First-principles data

monoclinic Y5ZrSb6 (yttrium zirconium antimonide) (C2/m, #12) | r²SCAN+rVV10 | elastic modulus c44: 61.7 GPa | elastic modulus c55: 61.4 GPa | elastic modulus c66: 45.2 GPa | elastic modulus c15: -23.0 GPa | elastic modulus c25: 23.1 GPa | elastic modulus c35: -0.1 GPa
tetragonal ordered CuSe0.5S0.5 (P-4m2, #115) | r2SCAN | ε2 at 3 eV excluding the intraband (Drude) term: 2.1 | ε2 at 5 eV excluding the intraband (Drude) term: 1.3
cubic MnCo3H4 (manganese cobalt hydride) (Pm-3m, #221) | r2SCAN | NN Co–H separation: 1.87 Å | NN Mn–H separation: 1.87 Å
monoclinic La3Y4S8 (lanthanum yttrium sulfide) (C2/m, #12) | r2SCAN | 450 nm reflectance: 8 % | 550 nm reflectance: 12 % | 633 nm reflectance: 31 % | 650 nm reflectance: 37 %
orthorhombic BaLaAuTe2Se (Cmcm, #63) | HSE06 | calculated Eg^dir: 1.73 eV | calculated Eg^SOC: 1.33 eV | calculated smallest same-k valence-to-conduction gap with SOC: 1.57 eV
triclinic C17H18BrO2P (P-1, #2) | r²SCAN+rVV10 | phosphorus electric field gradient (Vzz): 2.30 ×10²¹ V/m² | asymmetry parameter of the electric field gradient at P: 0.44 | bromine electric field gradient (Vzz): 75.3 ×10²¹ V/m² | asymmetry parameter of the electric field gradient at Br: 0.09 | magnitude of the Br quadrupole coupling constant: 562 MHz | highest-frequency Br NQR line: 282 MHz
Mg4SnBi (C2/c) | r2SCAN | formation energy: -0.14 eV per atom
orthorhombic La3SnO6 (lanthanum tin oxide) (Cmc21, #36) | HSE06 | calculated Eg^SOC: 0.00 eV
monoclinic ordered RhSb0.5As0.5 (P21/m, #11) | r2SCAN | CIELAB lightness L*: 76 | CIE 1976 a* coordinate: 0.00 | CIELAB b*: 4 | chroma C*: 4
tetragonal intermetallic Ti2PdAl (P4/mmm, #123) | r2SCAN | Bader partial charge averaged over Ti sites: 1.02 e | Bader partial charge averaged over Pd sites: -2.14 e | Bader partial charge averaged over Al sites: 0.10 e
ZrTi2Nb (Pmma) | r2SCAN | 4d-projected local density of states at the Fermi level per eV per zirconium atom: 0.78 | 3d-projected local density of states at the Fermi level per eV per titanium atom: 0.87 | 4d-projected local density of states at the Fermi level per eV per niobium atom: 0.70
rhombohedral Ba6Mn5O15 (barium manganese oxide) (R32, #155) | HSE06 | magnitude of the largest Mn magnetic moment within atomic spheres: 4.20 μ_B
triclinic MgIn2VO6 (magnesium indium vanadium oxide) (P1, #1) | r²SCAN+U | CBM effective mass: 2.40 mₑ
orthorhombic intermetallic ScMgAg4 (Cmmm, #65) | r2SCAN | Ag–Ag nearest-neighbor distance: 2.87 Å | NN Mg–Ag separation: 2.87 Å | NN Sc–Ag separation: 2.87 Å
cubic Si (I-43m, #217) | r2SCAN | band-gap shift per unit pressure: -10.1 meV/GPa | calculated volumetric deformation potential of the energy gap: 0.87 eV | calculated hydrostatic deformation potential of the lowest direct gap (dE/d ln V): 0.51 eV | bulk modulus B: 86.6 GPa [experiment: Si (Fd-3m): bulk modulus 97.9 GPa (298 K, adiabatic, Voigt-Reuss-Hill average); Si (diamond, Fd-3m): pressure slope of the gap -14.1 meV/GPa (300 K)]
orthorhombic Hf2Mn3Ge4 (hafnium manganese germanide) (Fmmm, #69) | r2SCAN | rigidity modulus: 101 GPa | Young's modulus of elasticity: 244 GPa | Poisson ratio (ν): 0.21 | crystal density: 9.80 g cm⁻³ | bulk modulus B: 140 GPa | universal elastic anisotropy index: 0.15
hexagonal YRu6P4 (yttrium ruthenium phosphide) (P-6m2, #187) | r2SCAN | rigidity modulus: 114 GPa | Young's modulus of elasticity: 296 GPa | Poisson ratio (ν): 0.30 | crystal density: 8.88 g cm⁻³ | bulk modulus B: 248 GPa | universal elastic anisotropy index: 0.11
tetragonal intermetallic Y2PdIn8 (P4/mmm, #123) | r2SCAN | 450 nm reflectance: 67 % | 550 nm reflectance: 67 % | 633 nm reflectance: 67 % | 650 nm reflectance: 67 %
HfZrGe2O8 (I-4m2) | r²SCAN shifted to the HSE06 gap | refractive index for 589 nm light polarised normal to the c axis: 1.94 | n (E ∥ c, λ = 589 nm): 2.02
monoclinic La4Ni2N (lanthanum nickel nitride) (C2/m, #12) | r2SCAN | magnitude of the N quadrupole coupling constant: 0.176 MHz | highest-frequency N NQR line: 0.163 MHz
Sc2Mn2Co15 (R-3m) | r2SCAN | saturation magnetisation μ_0M_s: 1.55 T | DOS spin polarization at EF: -50 %
monoclinic intermetallic Fe6Ga2Al (C2/m, #12) | r2SCAN | cell volume per atom: 12.5 A^3/atom
trigonal RbSrUCl6 (rubidium strontium uranium chloride) (P-31c, #163) | r²SCAN+U | formation energy: -2.44 eV per atom
orthorhombic intermetallic MgAu5Zn6 (Immm, #71) | r2SCAN | volume-normalised absorption cross-section of a small spherical particle in water over 400–700 nm: 13 μm²/μm³ | volume-normalised absorption cross-section of a small spherical particle in water over 700–1350 nm: 2.3 μm²/μm³